Computed values

1. Ir(SO₄)₂ (space group C2/m): r²SCAN+rVV10 (remark: has imaginary modes; without LO-TO splitting) highest phonon wavenumber at q = 0 (without LO–TO splitting) 1356 cm^-1
2. Co₂MnSe₄ (space group Fd3̄m): r2SCAN (remark: without LO-TO splitting) highest phonon wavenumber at q = 0 (without LO–TO splitting) 284 cm^-1
3. Ni(O₂)F (space group C222₁): r²SCAN+U (remark: without LO-TO splitting) highest phonon wavenumber at q = 0 (without LO–TO splitting) 1152 cm^-1
4. Sm₃AgSiS₇ (space group P6₃): r2SCAN (remark: without LO-TO splitting) highest phonon wavenumber at q = 0 (without LO–TO splitting) 555 cm^-1
5. Ba₂TmInSe₅ (space group Cmc2₁): r²SCAN+rVV10 (remark: without LO-TO splitting) highest phonon wavenumber at q = 0 (without LO–TO splitting) 251 cm^-1
6. HgZnTe₂ (space group Pmn2₁): r²SCAN+rVV10 (remark: without LO-TO splitting) highest phonon wavenumber at q = 0 (without LO–TO splitting) 182 cm^-1
7. half-Heusler LuNiSb: r2SCAN (remark: without LO-TO splitting) highest phonon wavenumber at q = 0 (without LO–TO splitting) 189 cm^-1
8. BaMnS₂ (space group P4/nmm): r²SCAN+rVV10 (remark: has imaginary modes; without LO-TO splitting) highest phonon wavenumber at q = 0 (without LO–TO splitting) 347 cm^-1